{"compound": "Zn3Ga2AlIn3O12", "space_group": "Cm", "method": "LAK", "theoretical Eg [eV]": 2.18}
{"compound": "(11-20) InAgGe2O6 surface", "space_group": "R-3", "system": "t_film = 10.4 Å", "method": "AM05", "theoretical Eg [eV]": 1.27}
{"compound": "ordered Ba0.5Sr0.5Hf0.5Zr0.5O3", "space_group": "Pmmm", "method": "PBEsol", "theoretical Eg [eV]": 3.34}
{"compound": "AlOCl", "space_group": "Pmmn", "system": "two-dimensional crystal, thickness of 3 layers", "method": "LDA", "theoretical Eg [eV]": 5.51}
{"compound": "ordered CdAl2Se2.5S1.5", "space_group": "Cm", "method": "HSE06@PBE", "theoretical Eg [eV]": 2.61}
{"compound": "Sc2Ge2SeS4", "space_group": "P3m1", "method": "rev-vdW-DF2", "theoretical Eg [eV]": 0.88}
{"compound": "Heusler AlRu2Ti", "method": "r²SCAN", "theoretical Eg [eV]": 0.00}
{"compound": "Sr3P4", "space_group": "Fdd2", "method": "HSE06", "theoretical Eg [eV]": 1.53}